DFT results

Formula & Symmetry & Case & Method & Remark & Result \\
\hline
La$_2$RhNiB$_2$N$_2$ & P$\bar{4}$m2, tetragonal & - & HISS+SOC & - & density of states within about 0.2 eV of the Fermi level 0.197 states/eV per atom \\
MgPt6Ag & Fm-3m & - & DFT-PBEsol & - & formation energy -0.26 eV/atom \\
Ga$_4$AlP$_4$Sb & Imm2, orthorhombic & -3% biaxial strain in the (001) plane & DFT-HSE06 & - & longest distance from P to its first shell of neighbours 2.370 Å; strain normal to the (001) plane 2.587 % \\
full-Heusler LuPd$_2$Sn & - & +2.25% shear strain between [001] and [110] & MACE-MPA-0 (machine-learned potential) & - & lowest optical phonon at the zone centre (negative if imaginary) 70.57 cm⁻¹ \\
SrRuIrSe6 & P312 & - & SevenNet-l3i5 (machine-learned potential) & - & shear modulus (Hill average) 12.43 GPa; Young's modulus (Hill average) 34.88 GPa; elastic constant C11 95.36 GPa; elastic constant C12 68.54 GPa; elastic constant C13 39.70 GPa; elastic constant C33 70.79 GPa \\
In3GaSe3S & R3m & +3% shear strain between [1-100] and [0001] & PBE0 & - & calculated smallest direct gap 1.871 eV \\
Sc$_3$Ga$_2$Al$_2$N$_7$ & R$\bar{3}$m, rhombohedral & - & DFT-PBEsol & - & hole mass (harmonic mean over directions) 0.564 m_e; shear modulus (Hill average) 158.7 GPa; Young's modulus (Hill average) 386.1 GPa; elastic constant C11 458.6 GPa; elastic constant C12 126.5 GPa \\
Ni$_2$Ag$_3$ & R$\bar{3}$m, rhombohedral & - & DFT-r2SCAN & - & lowest optical phonon at the zone centre (negative if imaginary) 50.50 cm⁻¹ \\
phosphorus pentaselenide & Fdd2, orthorhombic & - & PET-OMat-S+D3(BJ) (machine-learned potential) & without LO-TO splitting & highest zone-center phonon 405 cm-1 \\
Pb$_2$CdSe$_2$Te & Cm, monoclinic & - & r2SCAN+SOC & - & calculated band gap 0.37 eV \\
Ti$_3$Ir$_2$In$_3$ & P$\bar{6}$2m, hexagonal & - & DFT-PBEsol & doubtful & resistivity from phonons at 300 K (in the basal plane) 89.00 μΩ cm; resistivity from phonons at 300 K (along c) 41.14 μΩ cm; electron-phonon coupling constant λ 0.243; electrons' mean free path at 300 K 5.558 nm \\
HfTiSe2Te2 & Pm & - & r2SCAN+D3(BJ) & without LO-TO splitting & highest zone-center phonon 271 cm-1 \\